Calculated properties

At the PET-OMat-S (machine-learned potential) level, a neutral K interstitial in RbK2LaBr6 (R3) (40-atom cell, from the pure elements) shows a formation enthalpy of -1.07 eV.
At the vdW-DF2 level, V_Pd^0 (site 2 of 3) in tetragonal Ba2Pd4AuSb3 (P-4m2, no. 115) (30-atom cell, from the pure elements) (remark: doubtful: it includes the strain energy of another functional's geometry) shows a formation enthalpy of 0.37 eV.
At the DFT-LDA level, In_Na^0 in monoclinic KNaIn2I4 (P2/m, no. 10) (32-atom cell, from the pure elements) shows a formation enthalpy of 1.71 eV.
According to HSE, V_Sb^0 (site 1 of 2) in triclinic Ga7P2As3Sb2 (P1, no. 1) (28-atom cell, from the pure elements) (remark: doubtful: it includes the strain energy of another functional's geometry) has a formation enthalpy of 3.06 eV.
According to HSE, Te_Ge^0 (site 5 of 6) in triclinic Ge6STe5 (P1, no. 1) (24-atom cell, from the pure elements) (remark: doubtful: it includes the strain energy of another functional's geometry) has a formation enthalpy of 1.37 eV.
According to r²SCAN, a neutral Cu-on-Zn antisite (13-fold site) in Au2CuZn4 (R-3m) (28-atom cell, from the pure elements) has a formation enthalpy of 0.31 eV.
According to OFR2, V_Ba^0 (site 1 of 2) in trigonal Ba3Sc2ZrO9 (P-3m1, no. 164) (30-atom cell, from the pure elements) (remark: doubtful: it includes the strain energy of another functional's geometry) has a formation enthalpy of 9.60 eV.
At the r2SCAN+rVV10 level, a neutral Ni-on-Cu antisite (next to 4 Ag, 4 Cu and 4 Sn) in Ag2Cu3NiSn2 (Pmm2) (32-atom cell, from the pure elements) shows a formation enthalpy of -0.12 eV.
According to r²SCAN, Ru_Ta^0 in orthorhombic TaRuP (Pnma, no. 62) (24-atom cell, from the pure elements) has a formation enthalpy of 1.36 eV.
According to GGA-PBEsol, V_Pt^0 (site 2 of 3) in tetragonal La2Pt4ZnGa3 (P-4m2, no. 115) (30-atom cell, from the pure elements) has a formation enthalpy of 1.86 eV.
According to r²SCAN, Cu_Al^0 (site 3 of 3) in tetragonal La2AgCu3Al4 (P-4m2, no. 115) (30-atom cell, from the pure elements) has a formation enthalpy of 0.99 eV.
At the r2SCAN+SOC level, a neutral Se vacancy (site 3 of 6) in RaGa2SiSe6 (P1) (30-atom cell, from the pure elements) (remark: doubtful: it includes the strain energy of another functional's geometry) shows a formation enthalpy of 2.13 eV.